DFT results

## copper indium selenide CuIn₅Se₈ [P4̄2m], (001)-oriented surface
the study of adsorption in HSE06+D4 (starting from r2SCAN+rVV10's structures) results
energy of adsorption of CO from the D4-corrected HSE06 hybrid functional: -0.55 eV

## Cu₃Br₂Cl [Imm2], (010)-oriented surface
the study of adsorption in HSE06+D4 (starting from r2SCAN+rVV10's structures) results
energy of adsorption of CO from the D4-corrected HSE06 hybrid functional: -0.80 eV

## silver copper zinc bromide AgCuZnBr₄ [I4̄], (001)-oriented surface
the study of adsorption in HSE06+D4 (starting from r2SCAN's structures) results
energy of adsorption of CO from the D4-corrected HSE06 hybrid functional: -0.72 eV